Calculated properties

We ran HISS on yttrium on the hafnium site (Y_{Hf}) in polar orthorhombic HfO2 [Pca21, no. 29] (total magnetic moment 1 μB for q = 0 and 0 μB for q = -1) (remark: the same atoms are lower as another defect; such values missed their lab check) and found that its lattice relaxation energy in charge state 0, starting from the relaxed structure of charge state -1 is 1.24 eV, its Huang–Rhys factor S for relaxation in charge state 0 from the geometry of charge state -1 is 39, its effective phonon energy ħΩ in charge state 0, along the 0/-1 configuration coordinate is 26 meV, its lattice relaxation energy in charge state -1, starting from the relaxed structure of charge state 0 is 1.43 eV, its Huang–Rhys factor S for relaxation in charge state -1 from the geometry of charge state 0 is 44 and its effective phonon energy ħΩ in charge state -1, along the 0/-1 configuration coordinate is 28 meV.
We ran RPBE//r2SCAN+rVV10 on the etch step *MoF3 + *F → MoF4(g) (the Mo is an adatom, and takes F from the terrace) on Mo(110) with 0.9 F per nm² on its terrace (1.12 nm² cell) (remark: not checked against measurements; a structure isn't fully relaxed) and found that its ΔE_r to the lowest-energy adsorbed product found is -0.28 eV.
When gaseous AlH(SiH3) (name: hydrido(silyl)aluminium) is calculated with ωB97M-V//ωB97X-D3(BJ), the Al 3p character of the orbital vacated on vertical ionization is 50 %, the Al 3s character of the orbital vacated on vertical ionization is 20 %, the Si 3p character of the orbital vacated on vertical ionization is 10 %, the H 1s character of the orbital vacated on vertical ionization is 9 %, the hole-orbital weight outside the occupied free-atom shells (vertical ionization) is 8 % and the RMS radius of the orbital vacated by vertical ionization is 2.0 angstrom.
We ran r2SCAN + spin-orbit coupling on Lu7Te [Cmcm, no. 63] (r2SCAN-optimized geometry with lattice parameters a < b < c) (remark: a lower, magnetic state may exist) and found that its areal ballistic conductance for transport normal to the (111) plane is 0.419 ×10¹⁵ S/m².
When gaseous SbMe2 (name: dimethylantimony) is calculated with ωB97M-V//ωB97X-D3(BJ), the Sb 5p weight in the excess-electron MO of the relaxed anion is 95 % and the RMS orbital radius of the additional electron in the relaxed negative ion is 2.0 angstrom.
We ran r2SCAN+rVV10 on a rearranged bare (010)-oriented beta-Ga2O3 surface that has adsorbed 10.2 × 10¹⁴ HF molecules/cm² (cell area 1.37 nm²) (remark: a rebuilt layer, which a real surface needn't reach) and found that its ⟨q_Bader⟩ before modification, surface Ga sites taking up 1 added F is 1.95 e, its average Bader charge on surface Ga atoms with 1 added F, after surface modification is 2.04 e, its mean Ga–O back-bond length before modification, for back bonds that stay intact, surface Ga bonded to 1 of the added F is 1.912 angstrom and its final mean length of surviving Ga–O back bonds at surface Ga coordinated by 1 added F is 1.939 angstrom.
We ran ωB97M-V//ωB97X-D3(BJ) on MgBr⁺ formation via neutral loss of OH from MgBr(OH)⁺ in the gas phase (remark: not checked against measurements) and found that its D(0 K) is 1.81 eV.
When gaseous AlBr3(NCMe)⁺ (doublet, cation of: (acetonitrile)tribromoaluminium) is calculated with ωB97X-D3(BJ), the max. bond angle Br-Al-N is 111 degrees.